Crystal & Space group & Case & Theory & Result \\
\hline
InGa3Te2Se2 & P3m1 & -1.6% biaxial strain in the (0001) plane & PBE+D3(BJ) & energy relative to the unstrained structure 4.312 meV/atom; average in-plane stress (tensile positive) -1.498 GPa \\
SnPbGeSi$_{3}$N$_{8}$ & Pm & ε$_{biax}$ = -1% in the (001) plane & PET-MAD-S 1.6 (machine-learned potential) & average volume per atom 12 Å^3/atom \\